DFT results

At the HSE06@PBE level, AuSi₂N₃ (Cmc2₁) (+2.4% biaxial (100) strain at constant perpendicular cell length) shows a computed bandgap energy of 2.7 eV.